Simulation summary

According to optB88-vdW//r2SCAN+rVV10, the reaction [C2H3O2]* + HfCl4 → Cl* + [C2H3O2]HfCl3 at a full inhibitor layer of acetic acid (bound by AcOH + OH* → C2H3O2* + H2O; 0.7 per nm²) on SiOCH, modeled as methylated amorphous SiO2 with 2.8 Si-CH3 and 1.4 OH per nm² (1.45 nm² supercell) (remark: not checked against measurements; one patch of a glass that a learned potential made; the slab may have a lower form) has a transition-state energy relative to the separated reactants of 0.11 eV, an activation energy Ea referenced to the adsorbed state of 1.20 eV, an energy change of reaction from isolated reactants to adsorbed products of -0.57 eV and a ΔE, separated reactants → separated products of 0.09 eV.
According to ωB97M-V//r2SCAN+rVV10, the reaction Ti(NMe2)4 → Ti(NMe2)3* + NMe2* (Ti(NMe2)4 = tetrakis(dimethylamido)titanium) on amorphous HfO2 with 6.7 OH per nm² (1.19 nm² cell) (remark: r2SCAN+rVV10 missed its lab check on barriers; a lower path may exist; one patch of a glass that a learned potential made) has a transition-state energy relative to the separated reactants of -0.70 eV.